When PdAg5 (space group Cmmm, no. 65) is calculated with DFT-PBEsol, the D(E) averaged from about 0.2 eV below to about 0.2 eV above E_F is 0.271 states/eV per atom.
We ran optB88-vdW on a (001)-oriented surface of ZrNbNiSi2 (space group C2/m, no. 12) (8.2 Å thick layer) and found that its D(E) averaged from about 0.2 eV below to about 0.2 eV above E_F is 0.597 states/eV per atom.
When Hf2AsP (space group R-3m, no. 166) is calculated with DFT (LDA), the D(E) averaged from about 0.2 eV below to about 0.2 eV above E_F is 0.396 states/eV per atom and the mean magnitude of the group velocity on the Fermi surface is 5.713 10⁵ m/s.
We ran DFT-PBEsol on a (001)-oriented surface of ScNbGe (space group I4/mmm, no. 139) (22.2 Å thick layer) and found that its D(E) averaged from about 0.2 eV below to about 0.2 eV above E_F is 0.909 states/eV per atom.
When Ti2VSi2Ge (space group Cmmm) is calculated with r2SCAN+SOC, the D(E) averaged from about 0.2 eV below to about 0.2 eV above E_F is 0.556 states/eV per atom.
We ran optB88-vdW on a (111)-oriented surface of Rb2WBr6 (space group Fm-3m, no. 225) (11.9 Å thick layer) and found that its D(E) averaged from about 0.2 eV below to about 0.2 eV above E_F is 1.315 states/eV per atom.
We ran DFT-PBEsol on a (010)-oriented surface of BaSbAs (space group P2_1/m, no. 11) (4.3 Å thick layer) and found that its D(E) averaged from about 0.2 eV below to about 0.2 eV above E_F is 1.097 states/eV per atom.
When a (10-11)-oriented surface of Cu6Zn (space group R-3, no. 148) (4.2 Å thick layer) is calculated with DFT-PBEsol, the D(E) averaged from about 0.2 eV below to about 0.2 eV above E_F is 0.332 states/eV per atom.
We ran HISS+SOC on a (100)-oriented surface of LaSc2Al2 (space group P4/mbm, no. 127) (4.3 Å thick layer) and found that its D(E) averaged from about 0.2 eV below to about 0.2 eV above E_F is 0.916 states/eV per atom.
When a (101)-oriented surface of YNi2Cu4 (space group I4/mmm, no. 139) (11.3 Å thick layer) is calculated with DFT-PBEsol, the D(E) averaged from about 0.2 eV below to about 0.2 eV above E_F is 0.588 states/eV per atom.
We ran DFT-HSE06 on a (110)-oriented surface of Cr3CN (space group Cmcm, no. 63) (10.5 Å thick layer) and found that its D(E) averaged from about 0.2 eV below to about 0.2 eV above E_F is 0.467 states/eV per atom.
We ran v2-sregTM on the (001) surface of MgScPt (space group Pnma) (16.5 Å film) and found that its D(E) averaged from about 0.2 eV below to about 0.2 eV above E_F is 0.635 states/eV per atom.
We ran DFT-r2SCAN on a (110)-oriented surface of CuInSn2 (space group P4/mmm, no. 123) (11.3 Å thick layer) and found that its D(E) averaged from about 0.2 eV below to about 0.2 eV above E_F is 0.453 states/eV per atom.
When the (010) surface of Sr6N2OF3 (space group C2/m) (11.1 Å film) is calculated with DFT-PBEsol (remark: doubtful: the average over energy may be far from the value at the Fermi level itself, and can even change the other way), the D(E) averaged from about 0.2 eV below to about 0.2 eV above E_F is 0.188 states/eV per atom.
When Sr4ZnIn (space group P4/mmm, no. 123) is calculated with DFT-PBEsol, the D(E) averaged from about 0.2 eV below to about 0.2 eV above E_F is 0.756 states/eV per atom.
We ran DFT-HSE06 on a (010)-oriented surface of Ba3Ge4 (space group Immm, no. 71) (12.4 Å thick layer) and found that its D(E) averaged from about 0.2 eV below to about 0.2 eV above E_F is 0.358 states/eV per atom.